{"formula": "Y3Rh7Zn2", "sg": "R-3m", "xc": "r²SCAN", "average Y Bader charge [e]": 1.72, "average Rh Bader charge [e]": -0.78, "average Zn Bader charge [e]": 0.15}
{"formula": "TlSH", "sg": "Cmcm, orthorhombic", "xc": "r²SCAN", "average Tl Bader charge [e]": 0.62, "average H Bader charge [e]": -0.05, "average S Bader charge [e]": -0.58}
{"formula": "GaTi6Ge", "sg": "P-6m2, hexagonal", "xc": "r²SCAN", "average Ti Bader charge [e]": 0.60, "average Ga Bader charge [e]": -1.67, "average Ge Bader charge [e]": -1.91}
{"formula": "K3CmBr6", "sg": "P2_1/c, monoclinic", "xc": "r2SCAN+rVV10", "average K Bader charge [e]": 0.85, "⟨q_Bader⟩(Cm) [e]": 1.95, "average Br Bader charge [e]": -0.75}
{"formula": "InPd2SrSi", "sg": "P4/nmm, tetragonal", "xc": "r²SCAN", "average Sr Bader charge [e]": 1.42, "average Pd Bader charge [e]": -0.93, "average In Bader charge [e]": 0.14, "average Si Bader charge [e]": 0.30}
{"formula": "BiGaLa4N", "sg": "Cmcm, orthorhombic", "xc": "r2SCAN+rVV10", "average La Bader charge [e]": 1.36, "average Ga Bader charge [e]": -1.91, "average Bi Bader charge [e]": -1.76, "average N Bader charge [e]": -1.78}
{"formula": "AuGeS", "sg": "Pca21", "xc": "r²SCAN", "average Au Bader charge [e]": -0.16, "average Ge Bader charge [e]": 0.79, "average S Bader charge [e]": -0.63}
{"formula": "Au4PdMn", "sg": "C2/m, monoclinic", "xc": "r²SCAN", "average Mn Bader charge [e]": 1.07, "average Pd Bader charge [e]": -0.09, "average Au Bader charge [e]": -0.24}
{"formula": "MgAg6Al6", "sg": "P6/mmm", "xc": "r²SCAN", "average Mg Bader charge [e]": 1.63, "average Ag Bader charge [e]": -1.05, "average Al Bader charge [e]": 0.78}
{"formula": "SnCe3K3Se8", "sg": "R-3m, rhombohedral", "xc": "r2SCAN+rVV10", "average K Bader charge [e]": 0.81, "average Ce Bader charge [e]": 1.84, "average Sn Bader charge [e]": 1.26, "average Se Bader charge [e]": -1.15}
{"formula": "Nb2CoSr3O9", "sg": "C2/m, monoclinic", "xc": "r2SCAN+U", "average Sr Bader charge [e]": 1.65, "average Co Bader charge [e]": 1.45, "average Nb Bader charge [e]": 2.82, "average O Bader charge [e]": -1.34}
{"formula": "LuCm3V4O16", "sg": "C222, orthorhombic", "xc": "r²SCAN", "average Lu Bader charge [e]": 2.30, "⟨q_Bader⟩(Cm) [e]": 2.23, "average V Bader charge [e]": 2.26, "average O Bader charge [e]": -1.13}
{"formula": "C12H8Br2O4S2", "sg": "C2/c, monoclinic", "xc": "r2SCAN+rVV10", "average C Bader charge [e]": 0.28, "average H Bader charge [e]": 0.07, "average O Bader charge [e]": -1.14, "average S Bader charge [e]": 0.32, "average Br Bader charge [e]": -0.01}
{"formula": "Ru3CuO12", "sg": "R3c, rhombohedral", "xc": "r2SCAN+U", "average Cu Bader charge [e]": 1.14, "average Ru Bader charge [e]": 2.36, "average O Bader charge [e]": -0.68}
{"formula": "Al2RbF7", "sg": "P2/m, monoclinic", "xc": "r²SCAN", "average Rb Bader charge [e]": 0.93, "average Al Bader charge [e]": 2.65, "average F Bader charge [e]": -0.89}
{"formula": "Mo2Ni2NaO10H3", "sg": "C2/m, monoclinic", "xc": "r2SCAN+U", "average Na Bader charge [e]": 0.90, "average Ni Bader charge [e]": 1.39, "average Mo Bader charge [e]": 2.76, "average O Bader charge [e]": -1.11, "average H Bader charge [e]": 0.64}
{"formula": "C15H13Br2MnN3", "sg": "P-1, triclinic", "xc": "r2SCAN+rVV10", "average N Bader charge [e]": -1.25, "average H Bader charge [e]": 0.16, "average Mn Bader charge [e]": 1.39, "average C Bader charge [e]": 0.12, "average Br Bader charge [e]": -0.72}
{"formula": "Hg2Sr", "sg": "Imma, orthorhombic", "xc": "r²SCAN", "average Sr Bader charge [e]": 1.42, "average Hg Bader charge [e]": -0.71}
{"formula": "InRh6Hf5", "sg": "Immm, orthorhombic", "xc": "r²SCAN", "average Hf Bader charge [e]": 1.67, "average Rh Bader charge [e]": -1.44, "average In Bader charge [e]": 0.29}
{"formula": "CdFrCl3", "sg": "Pm-3m, cubic", "xc": "r2SCAN+rVV10", "average Fr Bader charge [e]": 0.89, "average Cd Bader charge [e]": 1.24, "average Cl Bader charge [e]": -0.71}
{"formula": "rock-salt thorium monosulfide", "xc": "r²SCAN", "average Th Bader charge [e]": 1.74, "average S Bader charge [e]": -1.74}
{"formula": "HfIr2Au", "sg": "P4/mmm", "xc": "r²SCAN", "average Hf Bader charge [e]": 1.92, "average Ir Bader charge [e]": -0.68, "average Au Bader charge [e]": -0.56}
{"formula": "C26H24Cl2CoN8O10S2", "sg": "P-1, triclinic", "xc": "r2SCAN+rVV10", "average Co Bader charge [e]": 1.39, "average C Bader charge [e]": 0.27, "average O Bader charge [e]": -1.08, "average N Bader charge [e]": -1.02, "average H Bader charge [e]": 0.14, "average S Bader charge [e]": 0.40}
{"formula": "PuNaO2", "sg": "C2/c, monoclinic", "xc": "r2SCAN+U", "average Na Bader charge [e]": 0.86, "average Pu Bader charge [e]": 1.99, "average O Bader charge [e]": -1.42}
{"formula": "BeLaGe2", "sg": "Cmcm, orthorhombic", "xc": "r²SCAN", "average La Bader charge [e]": 1.49, "average Be Bader charge [e]": 1.32, "average Ge Bader charge [e]": -1.40}
{"formula": "RhLa2Ge6", "sg": "P-3m1, trigonal", "xc": "r²SCAN", "average La Bader charge [e]": 1.46, "average Rh Bader charge [e]": -0.64, "average Ge Bader charge [e]": -0.38}
{"formula": "Ti3SiN2", "sg": "P6_3/mmc, hexagonal", "xc": "r²SCAN", "average Ti Bader charge [e]": 1.60, "average Si Bader charge [e]": -1.14, "average N Bader charge [e]": -1.83}
{"formula": "IrNiB", "sg": "F-43m, cubic", "xc": "r²SCAN", "average Ni Bader charge [e]": 0.26, "average Ir Bader charge [e]": -0.43, "average B Bader charge [e]": 0.17}
{"formula": "TiV5", "sg": "C2/m", "xc": "r²SCAN", "average Ti Bader charge [e]": 0.83, "average V Bader charge [e]": -0.17}
{"formula": "CuAu-ordered In0.5Ga0.5P", "xc": "r²SCAN", "average In Bader charge [e]": 0.95, "average Ga Bader charge [e]": 0.92, "average P Bader charge [e]": -0.94}
{"formula": "RhZrHf2", "sg": "P4/mmm, tetragonal", "xc": "r²SCAN", "average Hf Bader charge [e]": 0.68, "average Zr Bader charge [e]": 0.39, "average Rh Bader charge [e]": -1.76}
{"formula": "Pt4Ni3Cr2", "sg": "C2/m, monoclinic", "xc": "r²SCAN", "average Cr Bader charge [e]": 1.09, "average Ni Bader charge [e]": 0.17, "average Pt Bader charge [e]": -0.67}